[rev-vdW-DF2] free-standing 2H-WS2 monolayer with Lu at the W site (remark: a further charge may be stable): most stable charge with Fermi level in mid gap = -1 e
[r2SCAN+rVV10] free-standing monolayer h-BN hosting Bi at one B site beside one missing N atom: most stable charge with Fermi level in mid gap = 0.00 e